Calculations on AlIn2PAs2 (space group Imm2) (+3% shear deformation between [010] and [001]) with PET-OMat-S (machine-learned potential) yield a ΔE vs. the undeformed cell of 3.070 meV/atom and a shear stress τ of 1.248 GPa. With PET-MAD-S 1.6 (machine-learned potential), we obtain for NaAgO (space group F-43m) (-2% biaxial strain in the (001) plane) a ΔE vs. the undeformed cell of 6.002 meV/atom and an average in-plane stress (tensile positive) of -3.365 GPa. Calculations on Ga3PAs2 (space group P3m1) (+1.5% biaxial strain parallel to (0001), zero out-of-plane strain) with PBE yield a ΔE vs. the undeformed cell of 5.144 meV/atom and an average in-plane stress (tensile positive) of 2.332 GPa. With PBE, we obtain for SnGe3O8 (space group P3m1) an electron band mass of 0.30 m0. With PET-OMAD-S (machine-learned potential), we obtain for CuNb (space group P4/mmm) a ΔH_f of 0.08 eV/atom. Calculations on Ta2S5 (space group I4/mmm) with PBE yield a density of states within about 0.2 eV of the Fermi energy of 0.445 states/eV per atom and an energy relative to the C2/m phase of 164.6 meV/atom. Calculations on Pd8CoFe3 (space group P2/m) with EAM (force field) yield a bulk modulus of 195 GPa. With PBEsol, we obtain for ZnMgSe2 (space group P-4m2) (remark: without LO-TO splitting) a highest Γ-point phonon frequency of 304 cm⁻¹. Calculations on Zn2SSe (space group Cm) (+0.5% (100) biaxial strain) with r2SCAN yield a calculated energy band gap of 2.24 eV. Calculations on Zr2GeSiO8 (space group I-4) (+1.2% uniaxial strain along [110]) with HSE06@PBE yield a calculated smallest valence-to-conduction band gap at the same k-point of 6.120 eV. With PBE0@PBE, we obtain for GaAlAs2 (space group P3m1) (at 1 GPa) a calculated smallest valence-to-conduction band gap at the same k-point of 2.306 eV. With revTPSS, we obtain for Sn2GeSiO8 (space group Pm) (-1.5% (001) biaxial strain) a calculated energy band gap of 1.89 eV.